Simulation summary

| crystal | space group | case | theory | ⟨δ⟩ relative to CaSnO$_3$ or SnO$_2$ [mm/s] |
|---|---|---|---|---|
| InGaSnO5 | P2/m | 119Sn Mössbauer spectrum | DFT-r2SCAN | 0.10 |